{"compound": "GaAs", "space_group": "F-43m", "system": "Sc on Ga's site at the coherent twin boundary on (111), a rotation twin, charge 0, relative to its site in the bulk", "method": "r²SCAN (VASP)", "remark": "not checked against measurements", "relative defect energy ΔE at a hexagonal (h) site 1.2 Å from the fault mid-plane towards the anion-polar face [eV]": -0.059, "relative energy of the site with local cubic stacking 2.0 Å from the fault midplane on the cation-face side [eV]": -0.064, "site energy at 4.5 Å from the fault center toward the anion face (cubic stacking) [eV]": -0.005, "relative energy of the site with local cubic stacking 5.3 Å from the fault midplane on the cation-face side [eV]": 0.002}
{"compound": "tetragonal (P42/nmc) ZrO2 with Ge on 6.25% of the cation sites and uncompensated vacancies on 3.12% of the O sites", "system": "stress-free, one quasi-random Zr30Ge2O62 cell", "method": "HSE06", "remark": "the same calculation in r2SCAN+rVV10 missed its lab check; the tetragonal cell is distorted, and is tetragonal only on average", "average low-frequency dielectric constant at constant strain": 35.5, "lowest principal low-frequency permittivity at constant strain, electronic plus ionic": 19.4, "intermediate principal value of the clamped static dielectric tensor": 39.9, "largest principal low-frequency dielectric constant, clamped (fixed strain)": 47.3}